Within SCAN, Mg2MnWO6 (space group P21/c) (spins alternating (001) planes) is found to have a largest spin moment on one atom of 4.421 μB.
Within GFN1-xTB (tight binding), molybdenum(IV) selenide (space group P-6m2) (at 2 GPa) (remark: doubtful: it relaxed to a cell whose proportions differ from the given one's by over 8%) is found to have a volume of 19.9 Å³ per atom.